Simulation summary

| crystal | system | method | remark | result |
|---|---|---|---|---|
| gas-phase reaction NH3 + Si(CH3)(OSiH3)3 → CH4 + Si(NH2)(OSiH3)3 | second reactant: a molecular model of a methyl; surface modeled: a low-k organosilicate | transition-state theory with Eckart tunneling on ωB97M-V//ωB97X-D3(BJ) | not checked against measurements | log10 of the rate constant in cm³ molecule⁻¹ s⁻¹ (100 °C, high-pressure limit) -42.2; log10 of the rate constant in cm³ molecule⁻¹ s⁻¹ (200 °C, high-pressure limit) -36.2; log10 of the rate constant in cm³ molecule⁻¹ s⁻¹ (300 °C, high-pressure limit) -32.2; log10 of the rate constant in cm³ molecule⁻¹ s⁻¹ (400 °C, high-pressure limit) -29.3 |
| the gas-phase protolysis SiH2Cl2 + (CH3)3CNH2 → SiH2ClNHC(CH3)3 + HCl | - | transition-state theory with Eckart tunneling on PW6B95-D3(BJ)//ωB97X-D3(BJ) | the same calculation in ωB97M-V missed its lab check on rates | log10 of the rate constant in cm³ molecule⁻¹ s⁻¹ (100 °C, high-pressure limit) -17.9; log10 of the rate constant in cm³ molecule⁻¹ s⁻¹ (200 °C, high-pressure limit) -17.3; log10 of the rate constant in cm³ molecule⁻¹ s⁻¹ (300 °C, high-pressure limit) -16.9; log10 of the rate constant in cm³ molecule⁻¹ s⁻¹ (400 °C, high-pressure limit) -16.6 |
| the gas-phase reaction CH3CH2OH + Si(OH)3(Si(OH)3) → SiH(OH)3 + Si(OH)3(OCH2CH3) | second reactant: a molecular model of an oxygen vacancy, which is an Si-Si bond; surface modeled: silica | transition-state theory with Eckart tunneling on PBE0-D3(BJ)//ωB97X-D3(BJ) | not checked against measurements | log10 of the rate constant in cm³ molecule⁻¹ s⁻¹ (100 °C, high-pressure limit) -29.6; log10 of the rate constant in cm³ molecule⁻¹ s⁻¹ (200 °C, high-pressure limit) -26.7; log10 of the rate constant in cm³ molecule⁻¹ s⁻¹ (300 °C, high-pressure limit) -24.8; log10 of the rate constant in cm³ molecule⁻¹ s⁻¹ (400 °C, high-pressure limit) -23.5 |
| gas-phase reaction CH3C(O)OH + cyclo[OSiH2OSiH2] → CH3C(O)OSiH2OSiH2OH | second reactant: a molecular model of a siloxane ring of two Si; surface modeled: silica | transition-state theory with Eckart tunneling on ωB97M-V//ωB97X-D3(BJ) | not checked against measurements; overstated, as the saddle lies below the reactants | log10 of the rate constant in cm³ molecule⁻¹ s⁻¹ (100 °C, high-pressure limit) -11.0; log10 of the rate constant in cm³ molecule⁻¹ s⁻¹ (200 °C, high-pressure limit) -11.8; log10 of the rate constant in cm³ molecule⁻¹ s⁻¹ (300 °C, high-pressure limit) -12.3; log10 of the rate constant in cm³ molecule⁻¹ s⁻¹ (400 °C, high-pressure limit) -12.6 |
| gas-phase ligand exchange between PtCl₂(CO)₂ and SiH₂I₂ to form PtClI(CO)₂ and SiH₂ClI | - | transition-state theory with Eckart tunneling on ωB97M-V//ωB97X-D3(BJ) | not checked against measurements | log10 of the rate constant in cm³ molecule⁻¹ s⁻¹ (100 °C, high-pressure limit) -25.8; log10 of the rate constant in cm³ molecule⁻¹ s⁻¹ (200 °C, high-pressure limit) -23.6; log10 of the rate constant in cm³ molecule⁻¹ s⁻¹ (300 °C, high-pressure limit) -22.2; log10 of the rate constant in cm³ molecule⁻¹ s⁻¹ (400 °C, high-pressure limit) -21.1 |
| gas-phase ligand exchange Rh(CH2CHCHCH2)Cp + Al(CH3)3 → Rh(CH2CHCHCH2)(CH3) + Al(CH3)2Cp | - | transition-state theory with Eckart tunneling on r²SCAN-D4//ωB97X-D3(BJ) | not checked against measurements; in ωB97M-V at 300 °C it's limited by the products' separation, so only an upper bound | log10 of the rate constant in cm³ molecule⁻¹ s⁻¹ (100 °C, high-pressure limit) -33.6; log10 of the rate constant in cm³ molecule⁻¹ s⁻¹ (200 °C, high-pressure limit) -28.1; log10 of the rate constant in cm³ molecule⁻¹ s⁻¹ (300 °C, high-pressure limit) -24.5; log10 of the rate constant in cm³ molecule⁻¹ s⁻¹ (400 °C, high-pressure limit) -22.0 |
| gas-phase addition of CH₄ to MoO₂Br₂ to form Mo(CH₃O)(OH)Br₂ | - | transition-state theory with Eckart tunneling on CCSD(T)//ωB97X-D3(BJ) | not checked against measurements; needs a change of spin, so may be far slower; may be far slower at low pressure; a path in another spin may be far faster; its basis overbinds saddles with such heavy atoms, so the barrier is probably too low | log10 of the rate constant in cm³ molecule⁻¹ s⁻¹ (100 °C, singlet path, high-pressure limit) -57.9; log10 of the rate constant in cm³ molecule⁻¹ s⁻¹ (200 °C, singlet path, high-pressure limit) -48.5; log10 of the rate constant in cm³ molecule⁻¹ s⁻¹ (300 °C, singlet path, high-pressure limit) -42.3; log10 of the rate constant in cm³ molecule⁻¹ s⁻¹ (400 °C, singlet path, high-pressure limit) -37.9 |
| gas-phase reaction MoO2Br2 + HOSiH2OSiH2OH → MoO(OSiH2OSiH2OH)(OH)Br2 | path: proton relay through the neighboring OH; second reactant: a molecular model of a pair of neighbouring silanols; surface modeled: silica | transition-state theory with Eckart tunneling on r²SCAN-D4//ωB97X-D3(BJ) | not checked against measurements; the direct proton transfer may be lower | log10 of the rate constant in cm³ molecule⁻¹ s⁻¹ (100 °C, high-pressure limit) -21.5; log10 of the rate constant in cm³ molecule⁻¹ s⁻¹ (200 °C, high-pressure limit) -20.7; log10 of the rate constant in cm³ molecule⁻¹ s⁻¹ (300 °C, high-pressure limit) -20.1; log10 of the rate constant in cm³ molecule⁻¹ s⁻¹ (400 °C, high-pressure limit) -19.6 |
| gas-phase silylation RuCp2 + SiH4 → Ru(SiH3)Cp + CpH | - | transition-state theory with Eckart tunneling on PW6B95-D3(BJ)//ωB97X-D3(BJ) | not checked against measurements; in ωB97M-V at 300 °C it's limited by the products' separation, so only an upper bound | log10 of the rate constant in cm³ molecule⁻¹ s⁻¹ (100 °C, high-pressure limit) -51.9; log10 of the rate constant in cm³ molecule⁻¹ s⁻¹ (200 °C, high-pressure limit) -42.0; log10 of the rate constant in cm³ molecule⁻¹ s⁻¹ (300 °C, high-pressure limit) -35.6; log10 of the rate constant in cm³ molecule⁻¹ s⁻¹ (400 °C, high-pressure limit) -31.1 |
| gas-phase reaction MoOCl4 + Si(NH2)(OSiH3)3 → MoO(NHSi(OSiH3)3)Cl3 + HCl | second reactant: a molecular model of an amino group on oxide; surface modeled: silicon oxynitride | transition-state theory with Eckart tunneling on PBE0-D3(BJ)//ωB97X-D3(BJ) | not checked against measurements | log10 of the rate constant in cm³ molecule⁻¹ s⁻¹ (100 °C, high-pressure limit) -19.0; log10 of the rate constant in cm³ molecule⁻¹ s⁻¹ (200 °C, high-pressure limit) -18.6; log10 of the rate constant in cm³ molecule⁻¹ s⁻¹ (300 °C, high-pressure limit) -18.3; log10 of the rate constant in cm³ molecule⁻¹ s⁻¹ (400 °C, high-pressure limit) -18.1 |
| gas-phase reaction between TaF₅ and SiCl₃ yielding TaF₄ and SiCl₃F by abstraction | - | transition-state theory with Eckart tunneling on ωB97M-V//ωB97X-D3(BJ) | not checked against measurements; a lower saddle may exist; strong spin-orbit coupling is left out | log10 of the rate constant in cm³ molecule⁻¹ s⁻¹ (100 °C, high-pressure limit) -17.2; log10 of the rate constant in cm³ molecule⁻¹ s⁻¹ (200 °C, high-pressure limit) -16.8; log10 of the rate constant in cm³ molecule⁻¹ s⁻¹ (300 °C, high-pressure limit) -16.5; log10 of the rate constant in cm³ molecule⁻¹ s⁻¹ (400 °C, high-pressure limit) -16.2 |
| the gas-phase reaction MoCl5 + cyclo[OSiH2OSiH2OSiH2] → Mo(OSiH2OSiH2OSiH2Cl)Cl4 | second reactant: a molecular model of a siloxane ring of three Si; surface modeled: silica | transition-state theory with Eckart tunneling on PW6B95-D3(BJ)//ωB97X-D3(BJ) | not checked against measurements | log10 of the rate constant in cm³ molecule⁻¹ s⁻¹ (100 °C, high-pressure limit) -22.0; log10 of the rate constant in cm³ molecule⁻¹ s⁻¹ (200 °C, high-pressure limit) -20.6; log10 of the rate constant in cm³ molecule⁻¹ s⁻¹ (300 °C, high-pressure limit) -19.7; log10 of the rate constant in cm³ molecule⁻¹ s⁻¹ (400 °C, high-pressure limit) -19.0 |
| gas-phase abstraction Ru(dmbd)(CO)3 + NH2 → Ru(CH3C(CH2)C(CH2)CH2)(CO)3 + NH3 | dmbd: 2,3-dimethylbutadiene | transition-state theory with Eckart tunneling on PW6B95-D3(BJ)//ωB97X-D3(BJ) | not checked against measurements | log10 of the rate constant in cm³ molecule⁻¹ s⁻¹ (100 °C, high-pressure limit) -15.5; log10 of the rate constant in cm³ molecule⁻¹ s⁻¹ (200 °C, high-pressure limit) -15.1; log10 of the rate constant in cm³ molecule⁻¹ s⁻¹ (300 °C, high-pressure limit) -14.8; log10 of the rate constant in cm³ molecule⁻¹ s⁻¹ (400 °C, high-pressure limit) -14.6 |
| gas-phase reaction between ScCl₃ and CH₃ yielding ScCl₂ and CH₃Cl by abstraction | - | transition-state theory with Eckart tunneling on PBE0-D3(BJ)//ωB97X-D3(BJ) | not checked against measurements; in ωB97M-V at 300 °C it's limited by the products' separation, so only an upper bound | log10 of the rate constant in cm³ molecule⁻¹ s⁻¹ (100 °C, high-pressure limit) -30.2; log10 of the rate constant in cm³ molecule⁻¹ s⁻¹ (200 °C, high-pressure limit) -25.9; log10 of the rate constant in cm³ molecule⁻¹ s⁻¹ (300 °C, high-pressure limit) -23.1; log10 of the rate constant in cm³ molecule⁻¹ s⁻¹ (400 °C, high-pressure limit) -21.1 |
| In(CH₃)₃ + HI → In(CH₃)₂I + CH₄ (gas-phase protonolysis) | - | transition-state theory with Eckart tunneling on PBE0-D3(BJ)//ωB97X-D3(BJ) | the same calculation in ωB97M-V missed its lab check on rates | log10 of the rate constant in cm³ molecule⁻¹ s⁻¹ (100 °C, high-pressure limit) -13.7; log10 of the rate constant in cm³ molecule⁻¹ s⁻¹ (200 °C, high-pressure limit) -13.7; log10 of the rate constant in cm³ molecule⁻¹ s⁻¹ (300 °C, high-pressure limit) -13.6; log10 of the rate constant in cm³ molecule⁻¹ s⁻¹ (400 °C, high-pressure limit) -13.6 |
| gas-phase addition of CH₃OH to RuO₄ to form RuO₃(CH₃O)(OH) | - | transition-state theory with Eckart tunneling on r²SCAN-D4//ωB97X-D3(BJ) | not checked against measurements; may be far slower at low pressure | log10 of the rate constant in cm³ molecule⁻¹ s⁻¹ (100 °C, high-pressure limit) -25.9; log10 of the rate constant in cm³ molecule⁻¹ s⁻¹ (200 °C, high-pressure limit) -23.4; log10 of the rate constant in cm³ molecule⁻¹ s⁻¹ (300 °C, high-pressure limit) -21.6; log10 of the rate constant in cm³ molecule⁻¹ s⁻¹ (400 °C, high-pressure limit) -20.4 |
| gas-phase reaction between SiCl₄ and CH₃ yielding SiCl₃ and CH₃Cl by abstraction | - | transition-state theory with Eckart tunneling on PW6B95-D3(BJ)//ωB97X-D3(BJ) | - | log10 of the rate constant in cm³ molecule⁻¹ s⁻¹ (100 °C, high-pressure limit) -27.9; log10 of the rate constant in cm³ molecule⁻¹ s⁻¹ (200 °C, high-pressure limit) -24.6; log10 of the rate constant in cm³ molecule⁻¹ s⁻¹ (300 °C, high-pressure limit) -22.4; log10 of the rate constant in cm³ molecule⁻¹ s⁻¹ (400 °C, high-pressure limit) -20.8 |
| PtCl₂(CO)₂ + CH₃CH(CH₃)OH → Pt(CH₃CH(CH₃)O)Cl(CO)₂ + HCl (protonolysis, gas phase) | - | transition-state theory with Eckart tunneling on r²SCAN-D4//ωB97X-D3(BJ) | the same calculation in ωB97M-V missed its lab check on rates | log10 of the rate constant in cm³ molecule⁻¹ s⁻¹ (100 °C, high-pressure limit) -28.4; log10 of the rate constant in cm³ molecule⁻¹ s⁻¹ (200 °C, high-pressure limit) -25.7; log10 of the rate constant in cm³ molecule⁻¹ s⁻¹ (300 °C, high-pressure limit) -24.0; log10 of the rate constant in cm³ molecule⁻¹ s⁻¹ (400 °C, high-pressure limit) -22.7 |
| oxidative addition RhH(CO)₃(g) + NH₃(g) → RhH₂(NH₂)(CO)₃(g) | - | transition-state theory with Eckart tunneling on PW6B95-D3(BJ)//ωB97X-D3(BJ) | the same calculation in ωB97M-V missed its lab check on rates; may be far slower at low pressure | log10 of the rate constant in cm³ molecule⁻¹ s⁻¹ (100 °C, high-pressure limit) -35.9; log10 of the rate constant in cm³ molecule⁻¹ s⁻¹ (200 °C, high-pressure limit) -31.1; log10 of the rate constant in cm³ molecule⁻¹ s⁻¹ (300 °C, high-pressure limit) -27.9; log10 of the rate constant in cm³ molecule⁻¹ s⁻¹ (400 °C, high-pressure limit) -25.7 |
| gas-phase reaction Hf(MeCp)2(CH3)2 + HOSiH2OSiH2OH → Hf(OSiH2OSiH2OH)(MeCp)(CH3)2 + MeCpH | second reactant: a molecular model of a pair of neighbouring silanols; surface modeled: silica; MeCpH: 1-methylcyclopentadiene | transition-state theory with Eckart tunneling on r²SCAN-D4//ωB97X-D3(BJ) | not checked against measurements; a proton relay through the neighboring OH wasn't searched, and can be far lower; another of the model's groups binds in the highest saddle, which may lie too low; part of the path wasn't followed, so the barrier may be higher | log10 of the rate constant in cm³ molecule⁻¹ s⁻¹ (100 °C, high-pressure limit) -21.2; log10 of the rate constant in cm³ molecule⁻¹ s⁻¹ (200 °C, high-pressure limit) -20.5; log10 of the rate constant in cm³ molecule⁻¹ s⁻¹ (300 °C, high-pressure limit) -19.9; log10 of the rate constant in cm³ molecule⁻¹ s⁻¹ (400 °C, high-pressure limit) -19.5 |
| the gas-phase reaction WCl5 + Si(OH)(OSiH3)3 → W(OSi(OSiH3)3)Cl4 + HCl | second reactant: a molecular model of a lone silanol; surface modeled: silica | transition-state theory with Eckart tunneling on ωB97M-V//ωB97X-D3(BJ) | not checked against measurements; overstated, as the saddle lies below the reactants; strong spin-orbit coupling is left out | log10 of the rate constant in cm³ molecule⁻¹ s⁻¹ (100 °C, high-pressure limit) -15.0; log10 of the rate constant in cm³ molecule⁻¹ s⁻¹ (200 °C, high-pressure limit) -15.4; log10 of the rate constant in cm³ molecule⁻¹ s⁻¹ (300 °C, high-pressure limit) -15.6; log10 of the rate constant in cm³ molecule⁻¹ s⁻¹ (400 °C, high-pressure limit) -15.7 |
| gas-phase reaction Si(CH3)3(N(CH3)2) + B(OH)(OSiH3)2 → Si(CH3)3(OB(OSiH3)2) + HN(CH3)2 | second reactant: a molecular model of boron's hydroxyl; surface modeled: silica | transition-state theory with Eckart tunneling on ωB97M-V//ωB97X-D3(BJ) | not checked against measurements; part of the path wasn't followed, so the barrier may be higher | log10 of the rate constant in cm³ molecule⁻¹ s⁻¹ (100 °C, high-pressure limit) -21.9; log10 of the rate constant in cm³ molecule⁻¹ s⁻¹ (200 °C, high-pressure limit) -20.8; log10 of the rate constant in cm³ molecule⁻¹ s⁻¹ (300 °C, high-pressure limit) -20.0; log10 of the rate constant in cm³ molecule⁻¹ s⁻¹ (400 °C, high-pressure limit) -19.5 |
| gas-phase reaction Ru(C2H5)Cp(CO) + Si(CH3)(OSiH3)3 → Ru(Si(OSiH3)3)(C2H5)(CH3)Cp(CO) | second reactant: a molecular model of a methyl; surface modeled: a low-k organosilicate | transition-state theory with Eckart tunneling on PBE0-D3(BJ)//ωB97X-D3(BJ) | not checked against measurements; another of the model's groups binds in the highest saddle, which may lie too low; part of the path wasn't followed, so the barrier may be higher | log10 of the rate constant in cm³ molecule⁻¹ s⁻¹ (100 °C, high-pressure limit) -26.9; log10 of the rate constant in cm³ molecule⁻¹ s⁻¹ (200 °C, high-pressure limit) -24.9; log10 of the rate constant in cm³ molecule⁻¹ s⁻¹ (300 °C, high-pressure limit) -23.5; log10 of the rate constant in cm³ molecule⁻¹ s⁻¹ (400 °C, high-pressure limit) -22.5 |
| the gas-phase ligand exchange RuCl2(CO)3 + Si2H6 → RuHCl(CO)3 + SiH3SiH2Cl | - | transition-state theory with Eckart tunneling on r²SCAN-D4//ωB97X-D3(BJ) | not checked against measurements; overstated, as the saddle lies below the reactants | log10 of the rate constant in cm³ molecule⁻¹ s⁻¹ (100 °C, high-pressure limit) -10.7; log10 of the rate constant in cm³ molecule⁻¹ s⁻¹ (200 °C, high-pressure limit) -11.6; log10 of the rate constant in cm³ molecule⁻¹ s⁻¹ (300 °C, high-pressure limit) -12.3; log10 of the rate constant in cm³ molecule⁻¹ s⁻¹ (400 °C, high-pressure limit) -12.7 |
| gas-phase protolysis RhCp(CO)2 + HI → RhI(CO)2 + CpH | - | transition-state theory with Eckart tunneling on PBE0-D3(BJ)//ωB97X-D3(BJ) | the same calculation in ωB97M-V missed its lab check on rates | log10 of the rate constant in cm³ molecule⁻¹ s⁻¹ (100 °C, high-pressure limit) -24.2; log10 of the rate constant in cm³ molecule⁻¹ s⁻¹ (200 °C, high-pressure limit) -22.0; log10 of the rate constant in cm³ molecule⁻¹ s⁻¹ (300 °C, high-pressure limit) -20.6; log10 of the rate constant in cm³ molecule⁻¹ s⁻¹ (400 °C, high-pressure limit) -19.6 |
| gas-phase protolysis Ni(CH2CHCH2)Cp + N2H4 → Ni(NH2NH)Cp + CH3CHCH2 | - | transition-state theory with Eckart tunneling on PBE0-D3(BJ)//ωB97X-D3(BJ) | the same calculation in ωB97M-V missed its lab check on rates | log10 of the rate constant in cm³ molecule⁻¹ s⁻¹ (100 °C, high-pressure limit) -22.4; log10 of the rate constant in cm³ molecule⁻¹ s⁻¹ (200 °C, high-pressure limit) -20.7; log10 of the rate constant in cm³ molecule⁻¹ s⁻¹ (300 °C, high-pressure limit) -19.6; log10 of the rate constant in cm³ molecule⁻¹ s⁻¹ (400 °C, high-pressure limit) -18.7 |
| oxidative addition CuCl(g) + SiH₂Cl₂(g) → Cu(SiH₂Cl)Cl₂(g) | - | transition-state theory with Eckart tunneling on CCSD(T)//ωB97X-D3(BJ) | the same calculation in ωB97M-V missed its lab check on rates; needs a change of spin, so may be far slower; may be far slower at low pressure; a path in another spin may be far faster; its basis overbinds saddles with such heavy atoms, so the barrier is probably too low | log10 of the rate constant in cm³ molecule⁻¹ s⁻¹ (100 °C, triplet path, high-pressure limit) -48.0; log10 of the rate constant in cm³ molecule⁻¹ s⁻¹ (200 °C, triplet path, high-pressure limit) -40.6; log10 of the rate constant in cm³ molecule⁻¹ s⁻¹ (300 °C, triplet path, high-pressure limit) -35.7; log10 of the rate constant in cm³ molecule⁻¹ s⁻¹ (400 °C, triplet path, high-pressure limit) -32.2 |
| homogeneous gas reaction of WOCl₄ with CO yielding WCl₄ and CO₂ by transfer of an oxygen atom | - | transition-state theory with Eckart tunneling on r²SCAN-D4//ωB97X-D3(BJ) | the same calculation in ωB97M-V missed its lab check on rates; part of the path wasn't followed, so the barrier may be higher; needs a change of spin, so may be far slower; a far lower saddle may exist; strong spin-orbit coupling is left out | log10 of the rate constant in cm³ molecule⁻¹ s⁻¹ (100 °C, singlet path, high-pressure limit) -31.6; log10 of the rate constant in cm³ molecule⁻¹ s⁻¹ (200 °C, singlet path, high-pressure limit) -27.8; log10 of the rate constant in cm³ molecule⁻¹ s⁻¹ (300 °C, singlet path, high-pressure limit) -25.3; log10 of the rate constant in cm³ molecule⁻¹ s⁻¹ (400 °C, singlet path, high-pressure limit) -23.5 |
| gas-phase reaction MoH2Cp2 + Si(OH)(OSiH3)3 → MoH(OSi(OSiH3)3)Cp2 + H2 | second reactant: a molecular model of a lone silanol; surface modeled: silica | transition-state theory with Eckart tunneling on r²SCAN-D4//ωB97X-D3(BJ) | not checked against measurements | log10 of the rate constant in cm³ molecule⁻¹ s⁻¹ (100 °C, high-pressure limit) -36.2; log10 of the rate constant in cm³ molecule⁻¹ s⁻¹ (200 °C, high-pressure limit) -32.0; log10 of the rate constant in cm³ molecule⁻¹ s⁻¹ (300 °C, high-pressure limit) -29.2; log10 of the rate constant in cm³ molecule⁻¹ s⁻¹ (400 °C, high-pressure limit) -27.2 |
| gas-phase ligand exchange between NbF₅ and SiH₂Cl₂ to form NbClF₄ and SiH₂ClF | - | transition-state theory with Eckart tunneling on CCSD(T)//ωB97X-D3(BJ) | not checked against measurements; its basis overbinds saddles with such heavy atoms, so the barrier is probably too low | log10 of the rate constant in cm³ molecule⁻¹ s⁻¹ (100 °C, high-pressure limit) -20.6; log10 of the rate constant in cm³ molecule⁻¹ s⁻¹ (200 °C, high-pressure limit) -19.3; log10 of the rate constant in cm³ molecule⁻¹ s⁻¹ (300 °C, high-pressure limit) -18.4; log10 of the rate constant in cm³ molecule⁻¹ s⁻¹ (400 °C, high-pressure limit) -17.8 |
| the gas-phase reaction HfCpCl3 + Si(OOH)(OSiH3)3 → Hf(OOSi(OSiH3)3)Cl3 + CpH | second reactant: a molecular model of a hydroperoxide; surface modeled: silica | transition-state theory with Eckart tunneling on r²SCAN-D4//ωB97X-D3(BJ) | not checked against measurements; another of the model's groups binds in the highest saddle, which may lie too low; part of the path wasn't followed, so the barrier may be higher | log10 of the rate constant in cm³ molecule⁻¹ s⁻¹ (100 °C, high-pressure limit) -21.4; log10 of the rate constant in cm³ molecule⁻¹ s⁻¹ (200 °C, high-pressure limit) -20.8; log10 of the rate constant in cm³ molecule⁻¹ s⁻¹ (300 °C, high-pressure limit) -20.3; log10 of the rate constant in cm³ molecule⁻¹ s⁻¹ (400 °C, high-pressure limit) -19.9 |
| gas-phase ligand exchange between PtCl₂(CO)₂ and AlI₃ to form PtClI(CO)₂ and AlClI₂ | - | transition-state theory with Eckart tunneling on r²SCAN-D4//ωB97X-D3(BJ) | not checked against measurements; overstated, as the saddle lies below the reactants | log10 of the rate constant in cm³ molecule⁻¹ s⁻¹ (100 °C, high-pressure limit) -9.8; log10 of the rate constant in cm³ molecule⁻¹ s⁻¹ (200 °C, high-pressure limit) -10.1; log10 of the rate constant in cm³ molecule⁻¹ s⁻¹ (300 °C, high-pressure limit) -10.9; log10 of the rate constant in cm³ molecule⁻¹ s⁻¹ (400 °C, high-pressure limit) -11.6 |